First-principles data

Task: estimate the r2SCAN meta-GGA result for a largely disordered Lu3Ag/a-ZrO2 stack, with 7 O/nm² at the interface (remark: a learned potential made the glass; this method failed its lab check).
Answer: eWF 3.388 eV

Task: estimate the r2SCAN meta-GGA result for Pd on amorphous SiO2 (remark: a learned potential made the glass).
Answer: eWF 4.822 eV, vacuum work function of the electrode cleaved from the insulator 4.945 eV and work of separation W_sep without relaxation 0.478 J m-2

Task: estimate the r2SCAN meta-GGA result for a NiRe/a-SiO2 stack (remark: a learned potential made the glass).
Answer: eWF 4.218 eV, vacuum work function of the electrode cleaved from the insulator 4.494 eV and work of separation W_sep without relaxation 0.735 J m-2

Q: What does r2SCAN meta-GGA give for a Pd3Mo/a-ZrO2 stack (remark: a learned potential made the glass; this method failed a lab check: effective work function on HfO₂)?
A: The eWF is 4.607 eV.

Task: estimate the r2SCAN meta-GGA result for a crystalline Hf3Al/a-ZrO2 stack, with 4.5 O/nm² at the interface (remark: a learned potential made the glass; this method failed its lab check).
Answer: eWF 3.698 eV

Task: estimate the r2SCAN meta-GGA result for crystalline MoNi on amorphous Al2O3 with 7 O/nm² between them (remark: a learned potential made the glass; this method failed its lab check).
Answer: eWF 5.245 eV

Task: estimate the r2SCAN meta-GGA result for a crystalline Ta/a-Al2O3 stack, with 2 O/nm² at the interface (remark: a learned potential made the glass; this method failed its lab check).
Answer: eWF 4.085 eV

Task: estimate the r2SCAN meta-GGA result for an AlCo/a-HfO2 stack (remark: a learned potential made the glass; this method failed a lab check: effective work function on HfO₂).
Answer: eWF 3.748 eV

Task: estimate the r2SCAN meta-GGA result for largely disordered Ca3Pb on amorphous ZrO2 with 2 O/nm² between them (remark: a learned potential made the glass; this method failed its lab check).
Answer: eWF 3.527 eV

Task: estimate the r2SCAN meta-GGA result for a largely disordered Be3Pt/a-Al2O3 stack (remark: a learned potential made the glass; this method failed its lab check).
Answer: eWF 4.200 eV

Task: estimate the r2SCAN meta-GGA result for a Ni3Cu/a-HfO2 stack (remark: a learned potential made the glass; this method failed a lab check: effective work function on HfO₂).
Answer: eWF 4.249 eV

Task: estimate the r2SCAN meta-GGA result for a crystalline Ir3Ta/a-HfO2 stack (remark: a learned potential made the glass; this method failed its lab check).
Answer: eWF 4.551 eV

Task: estimate the r2SCAN meta-GGA result for a crystalline W3AlN4/a-Al2O3 stack, with 4.5 O/nm² at the interface (remark: a learned potential made the glass; this method failed its lab check).
Answer: eWF 4.512 eV

Task: estimate the r2SCAN meta-GGA result for Mn on amorphous SiO2 (remark: a learned potential made the glass).
Answer: eWF 4.237 eV, vacuum work function of the electrode cleaved from the insulator 4.372 eV and work of separation W_sep without relaxation 1.299 J m-2

Q: What does r2SCAN meta-GGA give for Ru3Sb on amorphous Al2O3 (remark: a learned potential made the glass; this method failed a lab check: effective work function on HfO₂)?
A: The eWF is 4.597 eV.

Q: What does r2SCAN meta-GGA give for a CrRu/a-ZrO2 stack (remark: a learned potential made the glass; this method failed a lab check: effective work function on HfO₂)?
A: The eWF is 4.262 eV.

Q: What does r2SCAN meta-GGA give for a crystalline Ni3Mo/a-ZrO2 stack, with 4.5 O/nm² at the interface (remark: a learned potential made the glass; this method failed its lab check)?
A: The eWF is 4.512 eV.

Q: What does r2SCAN meta-GGA give for an Al3Ru/a-SiO2 stack (remark: a learned potential made the glass)?
A: The eWF is 3.881 eV, the vacuum work function of the electrode cleaved from the insulator is 4.124 eV and the work of separation W_sep without relaxation is 0.717 J m-2.

Task: estimate the r2SCAN meta-GGA result for a Mn3Pt/a-Al2O3 stack (remark: a learned potential made the glass; this method failed a lab check: effective work function on HfO₂).
Answer: eWF 4.444 eV

Task: estimate the r2SCAN meta-GGA result for a Sb3W/a-ZrO2 stack (remark: a learned potential made the glass; this method failed a lab check: effective work function on HfO₂).
Answer: eWF 4.641 eV

Q: What does r2SCAN meta-GGA give for a Nb3Sb/a-ZrO2 stack (remark: a learned potential made the glass; this method failed a lab check: effective work function on HfO₂)?
A: The eWF is 4.031 eV.

Task: estimate the r2SCAN meta-GGA result for a BiRe/a-HfO2 stack (remark: a learned potential made the glass; this method failed a lab check: effective work function on HfO₂).
Answer: eWF 4.313 eV

Task: estimate the r2SCAN meta-GGA result for a largely disordered Au3Zr/a-Al2O3 stack (remark: a learned potential made the glass; this method failed its lab check).
Answer: eWF 3.998 eV

Task: estimate the r2SCAN meta-GGA result for a crystalline Cr/a-HfO2 stack, with 7 O/nm² at the interface (remark: a learned potential made the glass; this method failed its lab check).
Answer: eWF 4.574 eV